Calculated properties

PBEsol on HSE06 geometries predicts that F on O's site next to a vacancy of O in monoclinic HfO2 (P21/c) (charge -2, spin 1/2, on the O site with 4 Hf at a mean 2.20 Å and the O site with 3 Hf at a mean 2.08 Å, about C1 symmetry, nucleus: Hf with 6 O at 2.06 to 2.32 Å, with the most spin) has a net spin on the atom (in its Voronoi cell) of 0.190 electrons.
r²SCAN gives an O atom (bonded to 2 In and 1 Ga; 3.30 Å from the defect) at an O vacancy (charge 0; the missing O was bonded to 3 In and 1 Ga; nearest metals In at 1.7 Å, In at 2.2 Å, Ga at 2.2 Å, In at 2.3 Å and Ga at 3.5 Å) in amorphous InGaZnO4 (remark: not checked against measurements; a learned potential made the glass; it may ionize in a larger cell; with the core hole its sign may differ) an initial-state O 1s binding-energy shift (relative to its element's mean in the defect-free film) of -0.30 eV and an initial-state O 1s binding-energy shift (relative to the same atom without the defect) of -0.15 eV.